Zr5NiSn3 (P63/mcm), (10-10) surface, no spin
functional: r²SCAN
workfunction: 4.32 eV

Mg2Rh3Si (Cmmm), (100) surface
functional: r²SCAN
workfunction: 4.30 eV

NbMn₂ (P6₃/mmc, #194), (112̄0) surface plane
functional: r²SCAN
workfunction: 4.13 eV

Mn₆Fe₇ (P1̄, #2), (212̄) surface plane
functional: r²SCAN
workfunction: 4.37 eV

PdAu₂Te₆ (P3̄1m, #162), (112̄0) surface plane
functional: r2SCAN+rVV10
workfunction: 4.74 eV

Hf3ZnO (Cmcm), (130) surface
functional: r²SCAN
workfunction: 3.94 eV

Hf₄Ru₅In (R3̄m, #166), (101̄7) surface plane
functional: r²SCAN
workfunction: 4.07 eV

ZrVTc₂ (Fm3̄m, #225), (100) surface plane
functional: r²SCAN
workfunction: 3.70 eV

Ta₂Ni₃Ru₃ (Pmmm, #47), (111) surface plane
functional: r²SCAN
workfunction: 4.48 eV

Y₂Pt₃Cu (P6₃/mmc, #194), (101̄1) surface plane
functional: r²SCAN
workfunction: 3.28 eV

Ba₃PdSb₂ (Pnma, #62), (101) surface plane
functional: r2SCAN+rVV10
workfunction: 2.20 eV

Co₃Pd (P6₃/mmc, #194), (0001) surface plane
functional: r²SCAN
workfunction: 4.82 eV

SrPd₃Bi₂ (C2/m, #12), (113̄) surface plane
functional: r²SCAN
workfunction: 4.02 eV

Magnéli phase V₅O₉, (121) surface plane
functional: r2SCAN+U+rVV10
workfunction: 5.42 eV

tetragonal WSi₂, (101) surface plane
functional: r2SCAN+rVV10
workfunction: 5.18 eV
lab value: WSi2 (I4/mmm): work function = 4.7 eV (300 K)

La₂GdO₃ (P3̄m1, #164), (101̄2) surface plane
functional: r²SCAN
workfunction: 2.34 eV

W₅Si₃ (I4/mcm, #140), (321) surface plane
functional: r²SCAN
workfunction: 4.45 eV

Ni₄Pt₅ (C2/m, #12), (001) surface plane
functional: r2SCAN+rVV10
workfunction: 4.84 eV

Cr2Ru (Fd-3m), (211) surface
functional: r²SCAN
workfunction: 3.98 eV

NiPdSi₂ (P2₁/m, #11), (110) surface plane, no spin
functional: r²SCAN
workfunction: 4.65 eV

Pd₅Ge (C2/m, #12), (130) surface plane
functional: RPBE
workfunction: 4.62 eV

PrPt₃Cu₂ (P6/mmm, #191), (202̄1) surface plane
functional: r²SCAN
workfunction: 4.18 eV

Nd2CoGe2 (C2/m), (10-1) surface, no spin
functional: PBEsol
workfunction: 2.16 eV

La₂AuSi₃ (Fmmm, #69), (110) surface plane
functional: r²SCAN
workfunction: 3.50 eV